Computed values

ZrO2 (P42/nmc)
functional: PBE
static permittivity: 92.1
measured: static permittivity = 26 (tetragonal, ceramic, 298 K, at 100 kHz)

Ti3SiO8 (P2/m)
functional: PBEsol
hole mass (harmonic mean over directions): 1.994 m_e

Ge3Si3N8 (R3), ε_biax = +0.75% in the (0001) plane
functional: PBE0@PBE
calculated smallest direct gap: 4.958 eV

Pd3TeSe5 (P3m1)
functional: PBE+D3(BJ)
calculated band gap: 0.00 eV